When Fe at the Mn position in cubic MnPd2In in Fm-3m, #225 (on 1 of 8 sublattice sites) is calculated with PBEsol, the mean density of states in a window of roughly ±0.4 eV centred on EF is 0.530 states/eV per atom, the spin polarisation of the electronic states near the Fermi level is -31.51 %, the net magnetic moment of the simulation cell (spin only) is 32.62 μ_B and the largest on-site spin moment is 3.970 μ_B.
When triclinic Fe8NiGa3 in P-1, #2 (mid pair) is calculated with optB88-vdW, the mean density of states in a window of roughly ±0.4 eV centred on EF is 0.767 states/eV per atom, the spin polarisation of the electronic states near the Fermi level is -36.34 %, the net magnetic moment of the simulation cell (spin only) is 36.82 μ_B and the largest on-site spin moment is 2.460 μ_B.
When As at the Nb position in cubic Nb3Te in Pm-3n, #223 (doped with 8.33% arsenic) is calculated with r2SCAN+SOC, the mean density of states in a window of roughly ±0.4 eV centred on EF is 0.555 states/eV per atom.
We ran r²SCAN on a neutral vacant Ni site (site 1 of 2) in orthorhombic Ni3Ag3Sn2 in Pmm2, #25 (periodic cell with 32 atoms) and found that its mean density of states in a window of roughly ±0.4 eV centred on EF is 0.571 states/eV per atom.